Simulation summary

According to r2SCAN+U, PtFeLiO4 (Imma) has a magnetic moment of 0.00 Bohr magnetons per atom.
According to r2SCAN+U, Mn2C3O9 (P-1) has a magnetic moment of 0.00 Bohr magnetons per atom.
According to r2SCAN+rVV10, Cr2AsTe6 (P-31m) has a magnetic moment of 0.00 Bohr magnetons per atom.
At the DFT-r2SCAN level, ZnCuRb2F6 (P4/mmm) shows a magnetic moment of 0.00 Bohr magnetons per atom.
According to DFT-r2SCAN, Ir2VTi (P4/mmm) has a magnetic moment of 0.00 Bohr magnetons per atom.
At the r2SCAN+U+rVV10 level, NiK2I4 (P-1) shows a magnetic moment of 0.00 Bohr magnetons per atom.
According to r2SCAN+rVV10, PaTlRbBr6 (P-31c) has a magnetic moment of 0.11 Bohr magnetons per atom.
At the DFT-r2SCAN level, Ni3Sr (Cmcm) shows a magnetic moment of 0.00 Bohr magnetons per atom.